SiMe2Cl2 adsorbed on bare Si(100), with buckled dimers (p(2×2)), coverage 0.85 per nm², reacted: split into SiC2H6Cl (on Si) and Cl (on Si), 1 Si-Cl bond opened; rev-vdW-DF2//r2SCAN+rVV10 (remark: the same calculation in r2SCAN+rVV10 missed its lab check; other products may be lower); energy change on reactive adsorption of the gas-phase molecule (negative if exothermic): -2.27 eV
SiH(NMe2)3 adsorbed on TiN(111), with a full layer of O in the places of the next N, coverage 1.08 per nm², reacted: its Si on 1 O, rearranged, and in the adsorbate 1 Si-H bond opened and 1 N-H bond formed; r2SCAN+rVV10 (remark: not checked against measurements; an idealized termination; other products may be lower); energy change on reactive adsorption of the gas-phase molecule (negative if exothermic): -1.99 eV
ZnMe2 adsorbed on bare Ir(111), coverage 0.98 per nm², reacted: split into ZnCH3 (on Ir) and CH3 (on Ir), 1 Zn-C bond opened; rev-vdW-DF2 (remark: the same calculation in r2SCAN+rVV10 missed its lab check); energy change on reactive adsorption of the gas-phase molecule (negative if exothermic): -2.06 eV
OH on unpassivated, bare Ta(110), coverage 0.81 per nm², reacted: split into O (on Ta) and H (on Ta), 1 O-H bond opened; RPBE (remark: the same calculation in r2SCAN+rVV10 missed its lab check; other products may be lower); energy change on reactive adsorption of the gas-phase molecule (negative if exothermic): -6.07 eV
CH3CH2SH on clean Rh(111), coverage 1.01 per nm², reacted: split into C2H5S (on Rh) and H (on Rh), 1 S-H bond opened; r2SCAN+rVV10 (remark: this method missed its lab check; other products may be lower); energy change on reactive adsorption of the gas-phase molecule (negative if exothermic): -2.95 eV
AlMe3 adsorbed on GaN(10-10), with one F on each top Ga and one H on each top N, coverage 1.01 per nm², reacted: split into AlC2H6F (with F from the surface, on F) and CH3 (on Ga), 1 Al-C bond opened; r2SCAN+rVV10 (remark: not checked against measurements; counts from the monomer, though the vapour can be largely dimers; other products may be lower); energy change on reactive adsorption of the gas-phase molecule (negative if exothermic): -2.74 eV
H2S adsorption complex on OH-covered amorphous InGaZnO4, with 6.9 OH groups/nm², coverage 0.86 per nm², reacted: split into SH (on Zn) and H (on O), 1 S-H bond opened; r2SCAN+rVV10 (remark: not checked against measurements; one small patch, and a learned potential made the glass; the surface is metastable, as it has a lower form; other products may be lower); energy change on reactive adsorption of the gas-phase molecule (negative if exothermic): -1.23 eV
W(CO)6 on NH2/NH-covered amorphous Si3N4 (4.3 and 4.3 per nm², respectively), coverage 0.86 per nm², reacted: 1 of its C on 1 N, 1 of its O on 1 Si, inserted into a surface bond, and in the surface 1 Si-N bond opened; rev-vdW-DF2//r2SCAN+rVV10 (remark: not checked against measurements; one small patch, and a learned potential made the glass; the surface is metastable, as it has a lower form; other products may be lower); energy change on reactive adsorption of the gas-phase molecule (negative if exothermic): -1.02 eV
NF3 adsorbed on hydroxylated monoclinic ZrO2(-111), with 4.5 bridging OH per nm², coverage 0.75 per nm², reacted: split into NO (with O from the surface, unbound) and 3 × F (on Zr), 3 F-N bonds opened; RPBE-D3//r2SCAN+rVV10 (remark: not checked against measurements; other products may be lower); energy change on reactive adsorption of the gas-phase molecule (negative if exothermic): -5.09 eV
SiMe3Cl adsorbed on hydroxylated hexagonal La2O3(0001), with 10.0 OH per nm², coverage 0.83 per nm², reacted: split into SiC3H9 (on O) and Cl (on La), 1 Si-Cl bond opened; rev-vdW-DF2//r2SCAN+rVV10 (remark: not checked against measurements; one of several forms of this termination; the surface is metastable, as it has a lower form; other products may be lower); energy change on reactive adsorption of the gas-phase molecule (negative if exothermic): -2.13 eV
MeCHO adsorbed on α-cristobalite SiO2(101) with 2.4 OSiMe3 and 2.4 OH per nm², coverage 0.61 per nm², reacted: C3H7O (with CH3 from the surface, on Si); r2SCAN+rVV10 (remark: not checked against measurements; one of several forms of this termination; other products may be lower); energy change on reactive adsorption of the gas-phase molecule (negative if exothermic): -1.96 eV
HCOOH adsorbed on AlN(0001), with NH2 on three in four of the top Al atoms and NH3 on the rest, coverage 1.00 per nm², reacted: split into CHO2 (unbound) and H (on N), 1 O-H bond opened; ωB97M-V//r2SCAN+rVV10 (remark: not checked against measurements; the slab has an unscreened polarization field; other products may be lower); energy change on reactive adsorption of the gas-phase molecule (negative if exothermic): -0.82 eV
octafluorocyclobutane adsorbed on bare θ-TaN(0001), ending in Ta, coverage 1.12 per nm², reacted: split into C4F6 (unbound) and 2 × F (on Ta), 2 C-F bonds opened; r2SCAN+rVV10 (remark: this method missed its lab check; the surface is metastable, as it has a lower form; other products may be lower); energy change on reactive adsorption of the gas-phase molecule (negative if exothermic): -5.27 eV
SiH2I2 adsorbed on bare Mo(110), coverage 0.89 per nm², reacted: split into Si (on Mo), 2 × H (on Mo) and 2 × I (on Mo), 2 Si-H and 2 I-Si bonds opened; vdW-DF2 (remark: the same calculation in r2SCAN+rVV10 missed its lab check); energy change on reactive adsorption of the gas-phase molecule (negative if exothermic): -5.01 eV
Me3Ga adsorbed on adsorbate-free Ru(0001), coverage 0.99 per nm², reacted: split into GaCH3 (on Ru) and 2 × CH3 (on Ru), 2 Ga-C bonds opened; rev-vdW-DF2 (remark: the same calculation in r2SCAN+rVV10 missed its lab check; other products may be lower); energy change on reactive adsorption of the gas-phase molecule (negative if exothermic): -3.29 eV
SiH2Cl2 on unpassivated, bare Pd(111), coverage 0.95 per nm², reacted: split into SiCl2 (on Pd) and 2 × H (on Pd), 2 Si-H bonds opened; r2SCAN+rVV10 (remark: this method missed its lab check); energy change on reactive adsorption of the gas-phase molecule (negative if exothermic): -3.44 eV
HBr adsorbed on amorphous HfO2 with 6.7 OH per nm², coverage 0.84 per nm², reacted: split into Br (unbound) and H (on O), 1 Br-H bond opened; HSE06-D3//r2SCAN+rVV10 (remark: not checked against measurements; one small patch, and a learned potential made the glass; other products may be lower); energy change on reactive adsorption of the gas-phase molecule (negative if exothermic): -1.57 eV
H2S adsorbed on fluorinated bixbyite Y2O3(111), with 9.3 F per nm², coverage 0.52 per nm², reacted: split into SH (on Y) and H (on O), 1 S-H bond opened; RPBE-D3//r2SCAN+rVV10 (remark: not checked against measurements; one of several forms of this termination; other products may be lower); energy change on reactive adsorption of the gas-phase molecule (negative if exothermic): -0.56 eV
AlMe3 adsorbed on bare amorphous Al2O3, coverage 0.90 per nm², reacted: split into AlC2H6 (on Al and O) and CH3 (on Al), 1 Al-C bond opened; HSE06-D3//r2SCAN+rVV10 (remark: not checked against measurements; one small patch, and a learned potential made the glass; counts from the monomer, though the vapour can be largely dimers; other products may be lower); energy change on reactive adsorption of the gas-phase molecule (negative if exothermic): -3.21 eV
SiCl2 on unpassivated NiSi(010) in Pnma notation (short axis = b), coverage 0.89 per nm², reacted: split into SiCl (on Ni and Si) and Cl (on Si), 1 Si-Cl bond opened; r2SCAN+rVV10 (remark: not checked against measurements; the thin slab distorts; the surface is metastable, as it has a lower form; other products may be lower); energy change on reactive adsorption of the gas-phase molecule (negative if exothermic): -3.53 eV
AlMe3 adsorbed on hydroxylated β-Ga2O3(010), with 5.8 terminal OH and 5.8 bridging OH per nm², coverage 0.73 per nm², reacted: split into AlC2H6 (on O) and CH3 (on Ga), 1 Al-C bond opened; rev-vdW-DF2//r2SCAN+rVV10 (remark: not checked against measurements; counts from the monomer, though the vapour can be largely dimers; other products may be lower); energy change on reactive adsorption of the gas-phase molecule (negative if exothermic): -2.27 eV
InMe2Cl adsorbed on bare Cu(111), coverage 1.14 per nm², reacted: split into InCH3 (on Cu), CH3 (on Cu) and Cl (on Cu), 1 In-C and 1 In-Cl bonds opened; r2SCAN+rVV10 (remark: this method missed its lab check; counts from the monomer, though the vapour can be largely dimers); energy change on reactive adsorption of the gas-phase molecule (negative if exothermic): -2.23 eV
XeF2 on O-precovered W(110) (half monolayer, threefold hollows, 2×1 periodicity), coverage 0.88 per nm², reacted: split into Xe (unbound) and 2 × F (on W), 2 Xe-F bonds opened; r2SCAN+rVV10 (remark: not checked against measurements); energy change on reactive adsorption of the gas-phase molecule (negative if exothermic): -6.92 eV
clean anatase TiO2(101) with adsorbed NbCl5, coverage 0.86 per nm², reacted: split into NbCl4 (on O and Ti) and Cl (on Ti), 1 Nb-Cl bond opened; RPBE-D3//r2SCAN+rVV10 (remark: not checked against measurements; other products may be lower); energy change on reactive adsorption of the gas-phase molecule (negative if exothermic): -1.79 eV